intermetallic Y3Pd [Pnma], (100) facet, thickness t = 3.5 Å by DFT-PBEsol → surface energy 1.29 J/m²
strontium tin selenide SrSn2Se3 [P-3m1], (10-10) facet, thickness t = 11.1 Å by DFT-PBEsol → computed smallest direct gap 0.533 eV
tungsten molybdenum nitride WMo3N2 [P-4m2], Va_W^×, 24-site supercell by DFT-r2SCAN → mean outward shift of the defect site's first shell of neighbours 0.008 Å, largest shift of a host atom 0.144 Å
Zr3Ti3Ge2Si [P-62m], (10-10) surface, 6.1 Å film by DFT-HSE06 → density of states within about 0.2 eV of the Fermi level 0.848 states/eV per atom